formula	symmetry	theory	formation energy [eV per atom]	experimental value
Pd6LaB	R-3m	r²SCAN	-0.47	-
Au6Ga2Sb	C2/m	r²SCAN	-0.04	-
Sr3Al2Sn4	C2/m	r²SCAN	-0.55	-
GaFe6Ti	Cmmm	r²SCAN	-0.12	-
Sc2Ir3ZnSi4	P-4m2	r²SCAN	-0.84	-
Nb2Rb5S4Br9	Immm	r2SCAN+rVV10	-1.51	-
Zn3Pt2Sr	P6/mmm	r²SCAN	-0.67	-
C18H8Cl4O2	C2/c	r2SCAN+rVV10	-0.08	-
Pt2DySi	Pnma	r²SCAN	-1.27	-
CaTlNaO3	P2_1/m	r²SCAN	-1.86	-
PbKAsCl6	P312	r2SCAN+rVV10	-1.32	-
NiCaSi4O10	P2	r2SCAN+U	-2.91	-
Ag3Ca7N2	Cmmm	r²SCAN	-0.56	-
Ce2Rh2Tl	P4/mbm	r²SCAN	-0.73	-
In2PtNiBa	P4/nmm	r²SCAN	-0.52	-
SnSrCs2O4	I-4	r²SCAN	-2.01	-
Zn6TaZr2	P6/mmm	r²SCAN	-0.22	-
Au2CdBr8	C2/c	r2SCAN+rVV10	-0.41	-
Eu2P3O10	Cm	r²SCAN	-2.86	-
Au2Mn	Cmcm	r²SCAN	-0.27	-
FeTb3B7	Cmcm	r²SCAN	-0.59	-
Ni3Cs2S4	Fmmm	r²SCAN	-0.90	-
FeBa2O4	I4/mmm	r2SCAN+U	-2.43	-
Pt3IrRh4	C2/m	r²SCAN	-0.02	-
ZnAu3Sr2Ge4	P-4m2	r²SCAN	-0.50	-
RbInMo2O8	P-3m1	r²SCAN	-2.14	-
Ca3NBr3	P2_1/m	r2SCAN+rVV10	-1.93	-
AlIr2Co2Ti2Mg	P-4m2	r²SCAN	-0.72	-
YCa2SrSe4	P2/m	r2SCAN+rVV10	-2.24	-
Mn2O3	R-3	r2SCAN+U	-1.95	Mn2O3 (bixbyite, Ia-3): formation enthalpy = -959 kJ/mol (298 K)
CdHgF6	R-3	r²SCAN	-1.51	-
Pd3MgSr2As4	P-4m2	r²SCAN	-0.88	-